With DFT-HSE06, we obtain for a near-interface V_C for SiO2 on polar-face 4H-SiC (model 3) (0.7 Å into 4H-SiC from interface 2 (C face, (000-1), 4H-SiC/SiO2), site bonded to 4 Si) (remark: one site in one model; this method missed its lab check) an isotropic Si-29 hyperfine coupling constant of the atom with the largest spin density, charge state -1 of -378.8 MHz. Calculations on the transition state of the gas-phase protolysis MnCp2 + HCOOH → Mn(HCOO)Cp + CpH (sextet path) with ωB97X-D3(BJ) yield a modulus of the imaginary frequency ω‡ of 1294 cm⁻¹, a total Hirshfeld charge of the reactant 1 fragment of 0.10 e and a spin density summed over the first reactant's atoms of 4.91. With DFT-HSE06, we obtain for Hf0.5Zr0.5O2 in the polar orthorhombic Pca2_1 structure with Mg replacing 3.12% of the cations and O vacancies on 1.56% (compensating) and 1.56% (uncompensated) of the O sites (mechanically free, single Zr16Hf15MgO62 SQS, monodomain, long axis as 1, polarization as 3, sign of P taken from the fluorite reference) (remark: not checked against measurements) an e33 piezoelectric coefficient of -0.93 C/m², an e31 piezoelectric coefficient of -1.05 C/m², an e32 piezoelectric coefficient of -1.16 C/m², an e15 piezoelectric coefficient of -0.06 C/m² and an e24 piezoelectric coefficient of 0.83 C/m². With rev-vdW-DF2//r2SCAN+rVV10, we obtain for the reaction Ga* + 3 F* + 2 H2O(g) → Ga vacancy + GaF(OH)2(g) + 2 HF(g) at a top Ga atom (originally bonded to 5 F) on GaF3(01-12) at its fivefold site (2.01 nm² cell) (remark: r2SCAN+rVV10 missed its lab check on which materials etch) a ΔE_rxn per atom removed (overall reaction) of 4.07 eV. With r2SCAN+rVV10, we obtain for cadmium-doped wurtzite ZnS (33.3% of cation sites) (σ = 0, Zn32Cd16S48 SQS (one configuration), lowest path found for P reversal of 48 f.u., no constraint on the path) (remark: not checked against measurements) an activation barrier for ferroelectric switching of 81.1 meV per formula unit. With PBEsol on HSE06 geometries, we obtain for C on O's site next to C on O's site in α-Al2O3 [R-3c] (charge 0, spin 1, about C1 symmetry, nucleus: Al with 5 O at 1.86 to 2.01 Å and 1 C at 1.98 Å, 1.98 Å from the atom with the most spin, mean of 2 alike) (remark: the isotropic part lacks core polarization) a ²⁷Al isotropic hyperfine coupling constant of 79.2 MHz and a ²⁷Al anisotropic hyperfine constant b (A∥ = a + 2b) of 5.81 MHz. With RPBE ΔSCF on r2SCAN+rVV10 geometries, we obtain for a Cl atom (bonded to W, and to 2 Cu of the surface; one of 2 alike) of intact adsorbed WCl5 on bare Cu(111) slab (1.14 nm⁻² coverage) (remark: not checked against measurements; may be in another magnetic state) a Cl 2p3/2 binding energy shift relative to Cl bonded to H in gas-phase HCl (work function of the adsorbate-free surface added) of -4.54 eV. Calculations on an overlayer of CH3 on Al-terminated Ni2Al3(10-11) (simulation cell of 1.21 nm² in the surface plane) with r2SCAN+rVV10//rev-vdW-DF2 (remark: not checked against measurements) yield a coverage-averaged adsorption energy at 10.8/nm², per adsorbate, negative when stable of -1.83 eV. With r2SCAN+rVV10, we obtain for the etch step (*Ge)GeF3 + H2O(g) → *GeH + GeF3(OH)(g) (H2O breaking the last Ge-Ge back bond; once the site has reacted with 2 F2) on Ge(100)-(2×1):F with one F per dimer atom (periodic slab with a lateral area of 1.28 nm²) (remark: may include the relief of strain in an etched pit; other bonds change too) an outward dipole difference per cell, μ_final − μ_initial, between the surfaces after and before the step, with any gaseous product desorbed of 0.15 e Å. With BEEF-vdW on rev-vdW-DF2 geometries, we obtain for an ordered monolayer of the phosphonic acid C18H39O3P (R-PO(OH)2 → RPO3* + H2, R = octadecyl) on adsorbate-free Al(111) surface (areal density 4.15 nm⁻², 2-molecule supercell) (remark: this kind of calculation missed its lab check; such changes were mostly too negative; a thicker slab binds a little more weakly) a ΔΦ of -0.99 eV. With r2SCAN+rVV10, we obtain for Si2H6 adsorbed on fluorinated rutile SnO2(110), with 4.7 terminal F and 4.7 bridging F per nm² (coverage 0.78 per nm², intact) (remark: not checked against measurements; the gap nearly closes, so it's sensitive to the cell and method; depends on the slab's thickness; at best metastable, as a reacted form is lower in r2SCAN+rVV10) an adsorption energy (negative if bound) of -0.36 eV. With HSE06 at r2SCAN's lattice, we obtain for a Sc–H defect pair (Sc_Hf–H_i) in ferroelectric orthorhombic hafnium(IV) oxide (charge 0, C1 symmetry, local vibrational mode: the 2nd highest of 3, a bend or wag of H across its bond to O) a harmonic wavenumber of 914 cm⁻¹.